{"compound": "amorphous In-Ga-O with In:Ga = 3:1", "system": "O atom (bonded to 3 In and 1 Ga; 4.00 Å from the defect) at interstitial H (charge +1; as a hydroxyl; nearest metals In at 2.6 Å, Ga at 2.6 Å, Ga at 2.7 Å, In at 2.9 Å and In at 2.9 Å)", "method": "HSE06 on r2SCAN geometries", "remark": "such values missed their lab check; a learned potential made the glass", "¹⁷O quadrupole coupling C_Q (eQV_zz/h) [MHz]": 1.62}
{"compound": "amorphous In-Zn-O with In:Zn = 2:1", "system": "O atom (bonded to 3 In; to 3 In and 1 Zn without the defect; 2.75 Å from the defect) at an O vacancy holding one H (charge -1; as H on metal; the missing O was bonded to 3 In; nearest metals In at 1.7 Å, In at 2.3 Å, In at 2.5 Å, In at 3.0 Å and In at 3.0 Å)", "method": "LAK on r2SCAN geometries", "remark": "such values missed their lab check; a learned potential made the glass; the structure isn't a minimum in HSE06; it may ionize in a larger cell; metals trap two of the electrons, and in HSE06 such forms are almost never as stable as charge +1", "¹⁷O quadrupole coupling C_Q (eQV_zz/h) [MHz]": 3.81}